DFT results

Compound  Symmetry  System  Method  Remark  Result
Zn6S5Te  R3, No. 146  phosphorus atom occupying a sulfur lattice site (site 3 of 3), substituted fraction x = 1/20  GGA-PBEsol  -  ΔE_sub 2.17 eV
Ta2CrFe3  R-3m, No. 166  neutral missing chromium atom, cell size N_atoms = 24  r²SCAN  -  mean radial displacement of the defect's first coordination shell (positive outward) -0.081 Å; maximum change in position of a host atom 0.095 Å
Mn2InTaO6  R3, No. 146  thallium atom occupying an indium lattice site, substituted fraction x = 1/4  r²SCAN  -  lattice parameter a 5.379 Å; c 14.26 Å; average bond length at the dopant site (6 nearest neighbors) 2.264 Å; ΔV/V (per-atom volumes) 0.871 %
Hf2Nb4CN5  P3m1, No. 156  neutral missing niobium atom (site 4 of 4), cell size N_atoms = 48  rMS-RPBEl  -  electronic DOS in a window of about ±0.4 eV centered on the Fermi energy 0.296 states/eV per atom
ThFeH6  R-3m, No. 166  -  r2SCAN+SOC  -  calculated width of the largest electronic gap close to E_F 1.759 eV; calculated energy separation between the highest filled and lowest empty states 1.759 eV
Ca2IrPd3Ga4  C222, No. 21  aluminum atom occupying a gallium lattice site (site 1 of 3), substituted fraction x = 1/12  HSE  -  electronic DOS in a window of about ±0.4 eV centered on the Fermi energy 0.340 states/eV per atom
YLuSc2O6  R3, No. 146  neutral scandium self-interstitial, 40-atom cell, μ_i = μ_i(pure element)  TM  doubtful: it includes the strain energy of another functional's geometry  energy of formation 3.46 eV
Ge7SSe3Te3  Cm, No. 8  bismuth atom occupying a germanium lattice site (site 2 of 7), substituted fraction x = 1/28  HSE  -  calculated width of the largest electronic gap close to E_F 0.620 eV; calculated energy separation between the highest filled and lowest empty states 0.000 eV